DFT results

tetragonal SrLaCuO$_4$ in I4mm, no. 107, point defect $\mathrm{V_{La}}$[0], pure-element reservoirs, 35-atom supercell | GGA-PBE (remark: doubtful: it includes the strain energy of another functional's geometry) | formation energy: 10.33 eV
fcc Tc(001) surface, 15.5 Å thick film | GGA-PBE | vacuum work function: 4.50 eV; vs experimental value: Tc (P63/mmc): work function = 4.58 eV (polycrystal)